DFT results

r²SCAN predicts that KAgO (No. 139) has an isochoric specific heat at 298 K of 0.410 J/(g K). r²SCAN predicts that Ba₄O₃F₂ (No. 12) has an isochoric specific heat at 298 K of 0.329 J/(g K). r2SCAN+U predicts that CuNiF4 (P21/c) has an isochoric specific heat at 298 K of 0.637 J/(g K). r2SCAN+rVV10 predicts that TmAgTe₂ (No. 113) has an isochoric specific heat at 298 K of 0.184 J/(g K).